Simulation summary

We ran AM05 on cubic hafnium disilicide (HfSi2) in No. 225 and found that its density of states within about 0.2 eV of the Fermi level is 0.739 states/eV per atom, its mean Fermi velocity is 5.278 10⁵ m/s and its energy relative to the Fddd structure is 861.2 meV/atom.
When BaPd2CTe in P4mm (-3% biaxial strain in the (001) plane) is calculated with PBE+SOC, the density of states within about 0.2 eV of the Fermi level is 0.452 states/eV per atom.
When monoclinic BiSbTe3 in No. 9 (at a pressure of 1 GPa) is calculated with GGA-PBEsol (remark: doubtful: the gap is so narrow that the bands may be crossed or inverted), the calculated smallest direct gap is 0.387 eV.
We ran WC on trigonal KBMo2O8 in No. 164 (at a pressure of 1.5 GPa) and found that its calculated band gap is 3.2 eV.